crystal, space group, system, functional, remark, hole eff. mass (directional harmonic avg.) [mₑ]
ordered Zr0.5Ti0.5S2, "Pmmn, No. 59", -, DFT-LDA, doubtful: it relaxed to a cell whose proportions differ from the given one's by over 8%, 0.304
Ba2ScTaO6, "P4/mmm, No. 123", biaxially strained by -3.6% in the (001) plane, r2SCAN meta-GGA, doubtful, 1.587